Simulation summary

compound, system, method, mean Fermi velocity [×10⁵ m/s]
A15 Mo3Ge, r2SCAN structure, r²SCAN, 6.46